| formula | space group | case | method | remark | result |
|---|---|---|---|---|---|
| (2×1)-reconstructed Si(100) carrying one Cl on every dimer atom | - | etch step (*Si)2(*SiCl)SiCl + Cl(g) → (*Si)2SiCl2 + *SiCl• (Cl• breaking the Si-Si dimer bond), 1.18 nm² cell | r2SCAN+rVV10 | - | r(Si–Cl) for the newly formed bond, product 2.07 Å |
| 4H-SiC | P63mc | Co on Si's site, 4H polytype, charge -2, spin 3/2, on the hexagonal site of Si, about C3v symmetry, nucleus: C with 3 Si at 1.82 Å and 1 Co at 2.03 Å, 2.03 Å from the atom with the most spin | PBEsol on HSE06 geometries | - | isotropic HFCC for ¹³C 3.34 MHz; anisotropic ¹³C HFC A_aniso (A∥ = A_iso + 2A_aniso) 2.64 MHz; Voronoi spin population of the atom 0.094 electrons |
| gas-phase reaction RuO4 + Si(OH)(NH2)3 → RuO3(OSi(NH2)3)(OH) | - | second reactant: a molecular model of a silanol on nitride; surface modeled: silicon nitride | transition-state theory with Eckart tunneling on PW6B95-D3(BJ)//ωB97X-D3(BJ) | not checked against measurements | base-10 logarithm of the limiting high-pressure rate constant k∞ in cm³ molecule⁻¹ s⁻¹ at 100 °C -30.6; base-10 logarithm of the limiting high-pressure rate constant k∞ in cm³ molecule⁻¹ s⁻¹ at 200 °C -27.4; base-10 logarithm of the limiting high-pressure rate constant k∞ in cm³ molecule⁻¹ s⁻¹ at 300 °C -25.2; base-10 logarithm of the limiting high-pressure rate constant k∞ in cm³ molecule⁻¹ s⁻¹ at 400 °C -23.7 |
| amorphous SiO2 with 1.4 free OH groups per nm² | - | one impact of a neutral 50 eV Ar atom, incident at 75° from the normal, on a line that passes 1.57 Å from O 0.6 Å below the top and 1.87 Å from O 0.4 Å below the top, slab at 0 K, depths below the host's highest atom, negative above it | r2SCAN molecular dynamics | one trajectory, not a mean; a learned potential made the glass | distance from the projectile to the nearest atom at 23.7 fs 1.84 Å; distance from the projectile to the nearest atom at 26.4 fs 1.94 Å; distance from the projectile to the nearest atom at 40.4 fs 1.96 Å; distance from the projectile to the nearest atom at 54.6 fs 2.56 Å; distance from the projectile to the nearest atom at 64 fs 2.47 Å; distance from the projectile to the nearest atom at 78.1 fs 3.51 Å |